{"compound": "an O vacancy with added 2 F near the interface of SiO2 on the polar faces of GaN", "system": "0.7 Å into the amorphous SiO2 from interface 1, the Ga face, (0001), of GaN against SiO2", "method": "HSE06", "remark": "one site in one model; not checked against measurements", "binding energy (positive if bound) relative to 2 separate atoms of interstitial F 4.2 Å into the amorphous SiO2 (Fermi level at the VBM of GaN) [eV]": 5.32}